Calculated properties

Cl-covered Au(100) at a coverage of 11.9 Cl atoms/nm², starting from the clean surface, 1.34 nm² cell; r2SCAN+rVV10 (remark: a rebuilt layer, which a real surface needn't reach); mean Bader charge per added chlorine atom bonded to 1 Au -0.36 e; ⟨d(Cl–Au)⟩ for added Cl bonded to 1 Au 2.289 Å